Calculated properties

Calculations on BaBiKO$_7$U (No. 74) (temperature: 900, bands: hse06, doping: 19) with r2SCAN's bands fitted to HSE06's (with spin-orbit coupling) yield an E$_g$ used (HSE06+SOC, < 0 for band overlap) of 2.56 eV.

Calculations on BaSe$_2$ (No. 15) (temperature: 600, bands: hse06, doping: 19) with r2SCAN's bands fitted to HSE06's (with spin-orbit coupling) yield an E$_g$ used (HSE06+SOC, < 0 for band overlap) of 1.56 eV.

Calculations on HfMoSe3Te (P-3m1, No. 164) (temperature: 300, bands: hse06, doping: 20) with r2SCAN's bands fitted to HSE06's (with spin-orbit coupling) yield an E$_g$ used (HSE06+SOC, < 0 for band overlap) of 0.17 eV.

Calculations on Bi$_4$Pb$_6$Se$_2$SnTe$_{11}$ (No. 2) (temperature: 600, bands: hse06, doping: 19) with r2SCAN's bands fitted to HSE06's (with spin-orbit coupling) yield an E$_g$ used (HSE06+SOC, < 0 for band overlap) of 0.40 eV.

Calculations on hexagonal SrNiO3 (P63/mmc) (temperature: 600, bands: hse06, doping: 21) with r2SCAN's bands fitted to HSE06's (with spin-orbit coupling) yield an E$_g$ used (HSE06+SOC, < 0 for band overlap) of 3.02 eV.

Calculations on PbRaSr2Te4 (Cmmm, No. 65) (temperature: 600, bands: hse06, doping: 21) with r2SCAN's bands fitted to HSE06's (with spin-orbit coupling) yield an E$_g$ used (HSE06+SOC, < 0 for band overlap) of 2.15 eV.

With r2SCAN's bands fitted to HSE06's (with spin-orbit coupling), we obtain for CaO$_2$Sr (No. 166) (temperature: 600, bands: hse06, doping: 21) an E$_g$ used (HSE06+SOC, < 0 for band overlap) of 4.92 eV.

Calculations on Ag$_3$PSe$_4$ (No. 5) (temperature: 600, bands: hse06, doping: 21) with r2SCAN's bands fitted to HSE06's (with spin-orbit coupling) yield an E$_g$ used (HSE06+SOC, < 0 for band overlap) of 1.67 eV.

With r2SCAN's bands fitted to HSE06's (with spin-orbit coupling), we obtain for KCuCl4 (I4/mcm) (temperature: 300, bands: hse06, doping: 19) an E$_g$ used (HSE06+SOC, < 0 for band overlap) of 1.44 eV.

With r2SCAN's bands fitted to HSE06's (with spin-orbit coupling), we obtain for pyrite-type P$_2$Pt an E$_g$ used (HSE06+SOC, < 0 for band overlap) of 1.79 eV.

With r2SCAN's bands fitted to HSE06's (with spin-orbit coupling), we obtain for Cs$_2$Te (No. 62) (temperature: 600, bands: hse06, doping: 21) an E$_g$ used (HSE06+SOC, < 0 for band overlap) of 2.51 eV.

Calculations on Br$_2$CdCsI (No. 123) (temperature: 600, bands: hse06, doping: 21) with r2SCAN's bands fitted to HSE06's (with spin-orbit coupling) yield an E$_g$ used (HSE06+SOC, < 0 for band overlap) of 1.08 eV.

Calculations on HfSTe (No. 12) with r2SCAN's bands fitted to HSE06's (with spin-orbit coupling) yield an E$_g$ used (HSE06+SOC, < 0 for band overlap) of 0.42 eV.

With r2SCAN's bands fitted to HSE06's (with spin-orbit coupling), we obtain for Co$_3$Ge$_5$Hf$_5$Li$_3$Ni$_2$ (No. 5) (temperature: 600, bands: hse06, doping: 21) an E$_g$ used (HSE06+SOC, < 0 for band overlap) of 1.30 eV.

With r2SCAN's bands fitted to HSE06's (with spin-orbit coupling), we obtain for BiLu (No. 187) an E$_g$ used (HSE06+SOC, < 0 for band overlap) of -0.22 eV.

Calculations on BiY (No. 187) with r2SCAN's bands fitted to HSE06's (with spin-orbit coupling) yield an E$_g$ used (HSE06+SOC, < 0 for band overlap) of -0.07 eV.

Calculations on Ba$_3$Bi$_2$O (No. 55) (temperature: 300, bands: hse06, doping: 20) with r2SCAN's bands fitted to HSE06's (with spin-orbit coupling) yield an E$_g$ used (HSE06+SOC, < 0 for band overlap) of 0.38 eV.

Calculations on As$_4$S$_3$ (No. 198) (temperature: 600, bands: hse06, doping: 21) with r2SCAN's bands fitted to HSE06's (with spin-orbit coupling) yield an E$_g$ used (HSE06+SOC, < 0 for band overlap) of 3.17 eV.

With r2SCAN's bands fitted to HSE06's (with spin-orbit coupling), we obtain for BiGeTe$_3$ (No. 148) (temperature: 900, bands: hse06, doping: 20) an E$_g$ used (HSE06+SOC, < 0 for band overlap) of 0.36 eV.

With r2SCAN's bands fitted to HSE06's (with spin-orbit coupling), we obtain for Co$_2$Ge$_5$Li$_3$Ni$_3$ScTi$_4$ (No. 5) (temperature: 600, bands: hse06, doping: 21) an E$_g$ used (HSE06+SOC, < 0 for band overlap) of 1.12 eV.

Calculations on Cs$_3$GeTe$_3$ (No. 15) with r2SCAN's bands fitted to HSE06's (with spin-orbit coupling) yield an E$_g$ used (HSE06+SOC, < 0 for band overlap) of 1.80 eV.

With r2SCAN's bands fitted to HSE06's (with spin-orbit coupling), we obtain for AlGaGeN$_4$Zn (No. 7) (temperature: 300, bands: hse06, doping: 19) an E$_g$ used (HSE06+SOC, < 0 for band overlap) of 3.87 eV.

With r2SCAN's bands fitted to HSE06's (with spin-orbit coupling), we obtain for pyrite-type NiAs2 (Pa-3) (temperature: 600, bands: hse06, doping: 21) an E$_g$ used (HSE06+SOC, < 0 for band overlap) of -0.51 eV.

Calculations on La$_4$Si$_3$ (No. 220) (temperature: 600, bands: hse06, doping: 19) with r2SCAN's bands fitted to HSE06's (with spin-orbit coupling) yield an E$_g$ used (HSE06+SOC, < 0 for band overlap) of -0.27 eV.